At the DFT-PBE level, substitutional Pb on the In site in InSe (Pnnm) (1 in every 16 substituted) (remark: doubtful) shows a calculated gap between the highest occupied and lowest unoccupied levels of 0.000 eV. At the r²SCAN+D4 level, a neutral interstitial Cu atom in zincblende AlSb (32 atoms per supercell) shows a calculated gap between the highest occupied and lowest unoccupied levels of 0.000 eV.